First-principles data

cleavage of the Si–O bond by aqueous HF₂⁻ in the SiH(GeH₃)₂-OH cluster model of SiGe, explicit solvation by 3 further H2O, 1 mol dm⁻³ etchant, by an associative mechanism | ωB97M-V/C-PCM//B3LYP-D4 (remark: this method missed its lab check; the change with temperature is unreliable) | log10 of the pseudo-first-order Eyring rate constant per bond in s⁻¹ at 80 °C and 1 mol/L etchant: 3.8
Si₀.₅Ge₀.₅(100) with Si–OH and Ge–H on each Si–Ge dimer, placed on alternate sides of the dimer row, reaction O-H* + SiH3(NiPr2) → O-SiH3* + HNiPr2 (first ligand exchange), surface cell area 1.22 nm² | r²SCAN+rVV10 (remark: one random arrangement of the alloy) | Si-O bond length of the newly formed bond in the product: 1.64 Å